Calculated properties

Calculations on CHOH* → CH* + OH* on Co(0001) with rev-vdW-DF2 (remark: this method missed its lab check) yield a barrier height from the adsorbed reactant to the transition state of 0.61 eV.
With r2SCAN+rVV10//rev-vdW-DF2, we obtain for the reaction CH3NH2* → CH3NH* + H* on Al-terminated Al3Ta(110) (remark: the same calculation in rev-vdW-DF2 missed its lab check) a barrier height from the adsorbed reactant to the transition state of 1.29 eV and a transition-state energy referenced to the vapour-phase reactant of 0.10 eV.
Calculations on *CH<sub>3</sub>CH<sub>2</sub>CH → *CH<sub>3</sub>CH<sub>2</sub>C + *H on the Ni/Si-terminated NiSi(111) facet with RPBE//rev-vdW-DF2 yield a barrier height from the adsorbed reactant to the transition state of 1.14 eV.
With rev-vdW-DF2, we obtain for SiHN(CH<sub>3</sub>)<sub>2</sub>* → SiN(CH<sub>3</sub>)<sub>2</sub>* + H* on W(110) (remark: this method missed its lab check) a barrier height from the adsorbed reactant to the transition state of 0.05 eV.
Calculations on CH<sub>3</sub>CH<sub>2</sub>CH<sub>3</sub>* → CH<sub>3</sub>CH<sub>2</sub>CH<sub>2</sub>* + H* on Mo(110) with r2SCAN+rVV10//rev-vdW-DF2 (remark: the same calculation in rev-vdW-DF2 missed its lab check) yield a barrier height from the adsorbed reactant to the transition state of 0.70 eV and a transition-state energy referenced to the vapour-phase reactant of 0.24 eV.
Calculations on the decomposition of surface-bound Co(CH<sub>2</sub>CHCH<sub>2</sub>)(CO) to surface-bound Co(CH<sub>2</sub>CHCH<sub>2</sub>) and CO on silicon-terminated CoSi<sub>2</sub>(111) with rev-vdW-DF2 (remark: this method missed its lab check) yield a barrier height from the adsorbed reactant to the transition state of 0.42 eV.
Calculations on the reaction SiF3* → SiF2* + F* on Si-terminated C49-TiSi2(021) (axes a < c < b) with r2SCAN+rVV10//rev-vdW-DF2 (remark: the same calculation in rev-vdW-DF2 missed its lab check) yield a barrier height from the adsorbed reactant to the transition state of 0.88 eV.
With r2SCAN+rVV10//rev-vdW-DF2, we obtain for the reaction CH3C(O)CHC(CH2)O* → CH3CCHC(CH2)O* + O* on Co/Si-terminated CoSi(100) (remark: the same calculation in rev-vdW-DF2 missed its lab check; the slab's lower magnetic state isn't used) a barrier height from the adsorbed reactant to the transition state of 1.43 eV.
With RPBE//rev-vdW-DF2, we obtain for the splitting of cyclo[CH<sub>2</sub>CH<sub>2</sub>CH<sub>2</sub>CHCHCH] into cyclohexa-1,3-diene and atomic hydrogen on ruthenium (0001) (all species adsorbed) (chd: 1,3-cyclohexadiene) a barrier height from the adsorbed reactant to the transition state of 0.61 eV.
Calculations on SiCl<sub>3</sub>* → SiCl<sub>2</sub>* + Cl* on the Si-terminated (10-11) surface of hexagonal MoSi<sub>2</sub> with optB88-vdW//rev-vdW-DF2 (remark: the same calculation in rev-vdW-DF2 missed its lab check; the saddle is mainly another motion than the bond's breaking) yield a barrier height from the adsorbed reactant to the transition state of 0.36 eV.
Calculations on the reaction CpH* → (Cp)* + H* on Al-terminated θ-CuAl2(001) with rev-vdW-DF2 (remark: this method missed its lab check) yield a barrier height from the adsorbed reactant to the transition state of 1.07 eV and a transition-state energy referenced to the vapour-phase reactant of -0.45 eV.
With r2SCAN+rVV10//rev-vdW-DF2, we obtain for *AlH(CH<sub>3</sub>)Cl → *AlH(CH<sub>3</sub>) + *Cl on the Al/Sc-terminated Al<sub>3</sub>Sc(111) facet (remark: the same calculation in rev-vdW-DF2 missed its lab check) a barrier height from the adsorbed reactant to the transition state of 0.10 eV and a transition-state energy referenced to the vapour-phase reactant of -1.77 eV.
Calculations on H loss from CH<sub>3</sub>CHC* to give CH<sub>2</sub>CHC* and H* on the Si-terminated (210) facet of HfSi (axis convention b < c < a) with rev-vdW-DF2 (remark: this method missed its lab check) yield a barrier height from the adsorbed reactant to the transition state of 0.57 eV.
Calculations on the reaction Al(EtCp)I* → AlI* + (EtCp)* on Al/Ni-terminated NiAl(110) with optB88-vdW//rev-vdW-DF2 (remark: the same calculation in rev-vdW-DF2 missed its lab check) yield a barrier height from the adsorbed reactant to the transition state of 0.63 eV.
Calculations on the reaction Al(N(CH3)2)2(iPr-amd)* → Al(N(CH3)2)(iPr-amd)* + N(CH3)2* on Al/Co-terminated CoAl(110) (iPr-amd: N,N'-diisopropylacetamidinate) with optB88-vdW//rev-vdW-DF2 (remark: the same calculation in rev-vdW-DF2 missed its lab check) yield a barrier height from the adsorbed reactant to the transition state of 0.57 eV and a transition-state energy referenced to the vapour-phase reactant of -1.57 eV.
With optB88-vdW//rev-vdW-DF2, we obtain for the reaction Ti(CH3CH(CH3)O)4(NH2)* → Ti(CH3CH(CH3)O)4* + NH2* on N/Ti-terminated TiN(100) (remark: the same calculation in rev-vdW-DF2 missed its lab check) a barrier height from the adsorbed reactant to the transition state of 1.01 eV.
With rev-vdW-DF2, we obtain for the reaction H2* → 2 H* on Rh(111) precovered with 3.0 PF3 per nm² (1.01 nm² cell) (remark: this method missed its lab check on clean surfaces' barriers; it may split as it lands) a barrier height from the adsorbed reactant to the transition state of 0.02 eV.
With r2SCAN+rVV10//rev-vdW-DF2, we obtain for the reaction CH3CH2C(O)CHCCC* → CH3CHC(O)CHCCC* + H* on Ir(211) (remark: the same calculation in rev-vdW-DF2 missed its lab check) a barrier height from the adsorbed reactant to the transition state of 0.51 eV.
With optB88-vdW//rev-vdW-DF2, we obtain for the formation of Mo(HI)(NH)I<sub>3</sub>* from Mo(NH<sub>2</sub>)I<sub>4</sub>* on the Mo/N-terminated (001) surface of β-Mo<sub>2</sub>N (remark: the same calculation in rev-vdW-DF2 missed its lab check; only an estimate, as no saddle converged) a barrier height from the adsorbed reactant to the transition state of 1.68 eV.
Calculations on Ta(NH<sub>2</sub>)Cl<sub>3</sub>* → TaCl<sub>3</sub>* + NH<sub>2</sub>* on the N-terminated ε-TaN(10-11) surface with rev-vdW-DF2 (remark: this method missed its lab check) yield a barrier height from the adsorbed reactant to the transition state of 0.53 eV.
Calculations on the surface reaction Al(CH<sub>3</sub>)<sub>2</sub>BrCl* → Al(CH<sub>3</sub>)<sub>2</sub>Cl* + Br* on the Al-terminated γ-TiAl(110) surface with rev-vdW-DF2 (remark: this method missed its lab check) yield a barrier height from the adsorbed reactant to the transition state of 0.52 eV.
With RPBE//rev-vdW-DF2, we obtain for the elementary step cyclo[CCH<sub>2</sub>CH<sub>2</sub>CHCHCH<sub>2</sub>CH<sub>2</sub>CH]* → cyclo[CCH<sub>2</sub>CHCHCHCH<sub>2</sub>CH<sub>2</sub>CH]* + H* over Si-terminated IrSi(011) (lattice parameters b < a < c) a barrier height from the adsorbed reactant to the transition state of 0.04 eV.
Calculations on the reaction NH2N* → NHN* + H* on Hf/N-terminated HfN(100) with r2SCAN+rVV10//rev-vdW-DF2 (remark: the same calculation in rev-vdW-DF2 missed its lab check; the program warned about an electronic state) yield a barrier height from the adsorbed reactant to the transition state of 0.82 eV.
With optB88-vdW//rev-vdW-DF2, we obtain for SiFCH3(a) → SiCH3(a) + F(a) on the Si-terminated (110) face of Mo3Si (remark: the same calculation in rev-vdW-DF2 missed its lab check) a barrier height from the adsorbed reactant to the transition state of 0.52 eV.
With rev-vdW-DF2, we obtain for HCOOH* → HCOO* + H* on Cu(111) (remark: this method missed its lab check) a barrier height from the adsorbed reactant to the transition state of 0.62 eV and a transition-state energy referenced to the vapour-phase reactant of 0.19 eV.
Calculations on WBr<sub>2</sub>(ads) → WBr(ads) + Br(ads) on Si-terminated tetragonal WSi<sub>2</sub>(112) with optB88-vdW//rev-vdW-DF2 (remark: the same calculation in rev-vdW-DF2 missed its lab check) yield a barrier height from the adsorbed reactant to the transition state of 0.37 eV.
With RPBE//rev-vdW-DF2, we obtain for CHNH* dissociation to CNH* + H* on Si-terminated RhSi(011), a MnP-type structure indexed with b < a < c a barrier height from the adsorbed reactant to the transition state of 1.24 eV.
Calculations on the elementary step SiH<sub>2</sub>N(CH<sub>3</sub>)<sub>2</sub>* → SiHN(CH<sub>3</sub>)<sub>2</sub>* + H* on the Ni-terminated (100) surface of δ-Ni<sub>2</sub>Si (axes b < a < c) with rev-vdW-DF2 (remark: this method missed its lab check) yield a barrier height from the adsorbed reactant to the transition state of 0.25 eV.
Calculations on the transformation of the adsorbed CCCHCHCH ring into CHCHCHCC* at the Si-terminated PtSi(011) surface (axes chosen so that b < a < c) with RPBE//rev-vdW-DF2 yield a barrier height from the adsorbed reactant to the transition state of 2.64 eV.
With optB88-vdW//rev-vdW-DF2, we obtain for the reaction SiH2I* → SiH2* + I* on Si-terminated NbSi2(10-12) (remark: the same calculation in rev-vdW-DF2 missed its lab check; a bond is so stretched that an adsorbate may be little more than its pieces; the saddle has no imaginary mode on a rigid slab) a barrier height from the adsorbed reactant to the transition state of 0.00 eV.